Computed values

DD-PBE0 on HSE06 geometries predicts that V_{C} in 4H-silicon carbide (4H polytype, charge -1, spin 1/2, on the quasi-cubic site of C, about Cs symmetry, nucleus: C with 4 Si at 1.86 to 1.89 Å, 3.73 Å from the atom with the most spin, mean of 2 alike) has a ¹³C Fermi contact term a of 2.00 MHz, a dipolar ¹³C hyperfine coupling constant T (A∥ = a_iso + 2T) of 1.05 MHz and an atomic spin population (Voronoi partitioning) of 0.009 electrons.